PtCoSi$_4$ [P4/mmm, No. 123], (1 0 1) facet, 6.4 Å film
functional: PBEsol
surface energy per unit area: 1.19 J m-2

fcc NiH, (0 0 1) facet, 7.4 Å film
functional: PBEsol
surface energy per unit area: 1.54 J m-2

ordered Hf$_{0.5}$Zr$_{0.5}$O$_2$ [P2$_1$/c, No. 14], (0 0 1) facet, 8.0 Å film
functional: SevenNet-0 (machine-learned potential)
surface energy per unit area: 1.29 J m-2

orthorhombic Mo$_2$C, (0 0 1) facet, 10.4 Å film
functional: revPBE
remark: doubtful: it includes the strain energy of another functional's geometry
surface energy per unit area: 3.12 J m-2

NiCu$_3$ [Pm$\bar{3}$m, No. 221], (1 1 1) facet, 6.1 Å film
functional: PET-OMat-S (machine-learned potential)
surface energy per unit area: 1.62 J m-2

delta-WN [P$\bar{6}$m2, No. 187], (11$\bar{2}$0) facet, 10.0 Å film
functional: vdW-DF-C09
remark: doubtful: it includes the strain energy of another functional's geometry
surface energy per unit area: 2.50 J m-2

Fe [Fm-3m], (111) surface, 7.9 Å film
functional: r2SCAN
remark: doubtful
surface energy per unit area: 3.03 J m-2
expt.: Fe (bcc, Im-3m): mean surface energy 2.1 J/m²

AlBN$_2$ [P3m1, No. 156], (11$\bar{2}$0) facet, 8.6 Å film
functional: PBEsol+D3(BJ)
remark: doubtful: it includes the strain energy of another functional's geometry
surface energy per unit area: 1.50 J m-2

Ga$_3$PAs$_2$ [I$\bar{4}$m2, No. 119], (1 0 0) facet, 4.0 Å film
functional: PBEsol
surface energy per unit area: 0.60 J m-2

K2BrI [P4/mmm], (110) surface, 5.9 Å film
functional: PBE+rVV10L
remark: doubtful: it includes the strain energy of another functional's geometry
surface energy per unit area: 0.19 J m-2

ordered In$_{0.5}$Ga$_{0.5}$Sb [P3m1, No. 156], (11$\bar{2}$0) facet, 6.7 Å film
functional: PBE
remark: doubtful: it includes the strain energy of another functional's geometry
surface energy per unit area: 0.35 J m-2

ZnHgSeTe [P3m1, No. 156], (11$\bar{2}$0) facet, 8.6 Å film
functional: PBEsol
surface energy per unit area: 0.22 J m-2

ordered Mg$_{0.4}$Zn$_{0.6}$S [R3m, No. 160], (11$\bar{2}$0) facet, 3.9 Å film
functional: WC
remark: doubtful: it includes the strain energy of another functional's geometry
surface energy per unit area: 0.52 J m-2

AlNiRuTa [P4mm, No. 99], (1 1 0) facet, 4.2 Å film
functional: PET-OMat-S (machine-learned potential)
surface energy per unit area: 1.85 J m-2

InSc$_2$Y$_2$N$_5$ [C2/m, No. 12], (1 0 0) facet, 19.2 Å film
functional: PBE
surface energy per unit area: 2.59 J m-2

Cu$_3$Ni$_2$ [C2/m, No. 12], (0 0 1) facet, 3.9 Å film
functional: EAM (force field)
surface energy per unit area: 2.90 J m-2

MnP-type SnPd, (0 1 0) facet, 6.0 Å film
functional: PET-MAD-S 1.6 (machine-learned potential)
surface energy per unit area: 1.09 J m-2

wurtzite GaP [P6$_3$mc, No. 186], (11$\bar{2}$0) facet, 5.7 Å film
functional: RPBE+D3
remark: doubtful: it includes the strain energy of another functional's geometry
surface energy per unit area: 0.91 J m-2
expt.: GaP (zinc-blende, F-43m): surface energy 1.9 J/m² ((110) face)

In2AgSn [P4/mmm], (110) surface, 9.4 Å film
functional: PBE
surface energy per unit area: 0.39 J m-2

Zn$_2$CaSb$_2$ [P$\bar{3}$m1, No. 164], (11$\bar{2}$0) facet, 6.6 Å film
functional: LDA
surface energy per unit area: 0.74 J m-2

NiS2 [Pnma], (001) surface, 5.5 Å film
functional: PET-OMat-S (machine-learned potential)
surface energy per unit area: 0.28 J m-2

Ru [Fm-3m], (111) surface, 10.9 Å film
functional: PBE
remark: doubtful: it includes the strain energy of another functional's geometry
surface energy per unit area: 2.34 J m-2

CuKS$_2$ [Cmcm, No. 63], (1 0 0) facet, 13.5 Å film
functional: PBEsol+D3(BJ)
remark: doubtful: it includes the strain energy of another functional's geometry
surface energy per unit area: 0.41 J m-2

ordered In$_2$S$_{2.5}$Se$_{0.5}$ [C2, No. 5], (1 0 0) facet, 19.5 Å film
functional: vdW-DF-cx
remark: doubtful: it includes the strain energy of another functional's geometry
surface energy per unit area: 0.58 J m-2

ordered InP$_{0.2}$As$_{0.8}$ [I$\bar{4}$m2, No. 119], (1 0 0) facet, 8.6 Å film
functional: PBEsol
surface energy per unit area: 0.56 J m-2

Cu$_2$SrO$_3$ [Cmmm, No. 65], (1 0 0) facet, 3.9 Å film
functional: WC
remark: doubtful: it includes the strain energy of another functional's geometry
surface energy per unit area: 1.11 J m-2

rock-salt TiN [Fm-3m], (001) surface, 6.4 Å film
functional: PBEsol
remark: doubtful: it includes the strain energy of another functional's geometry
surface energy per unit area: 1.55 J m-2

CuAg$_2$Sb [Pmn2$_1$, No. 31], (0 1 0) facet, 10.3 Å film
functional: PBE+D3(BJ)
remark: doubtful: it includes the strain energy of another functional's geometry
surface energy per unit area: 0.89 J m-2

Cd2SSe [P3m1], (11-20) surface, 6.3 Å film
functional: PBE+D3(BJ)
remark: doubtful: it includes the strain energy of another functional's geometry
surface energy per unit area: 0.56 J m-2

TiPtSi2 [Pmn21], (100) surface, 8.0 Å film
functional: SevenNet-l3i5 (machine-learned potential)
surface energy per unit area: 0.96 J m-2

ZrTi2 [P6/mmm], (10-10) surface, 16.1 Å film
functional: EAM (force field)
surface energy per unit area: 1.42 J m-2

NbTa$_2$HfC$_4$ [C2/m, No. 12], (0 1 0) facet, 6.3 Å film
functional: PET-OMat-S (machine-learned potential)
surface energy per unit area: 3.03 J m-2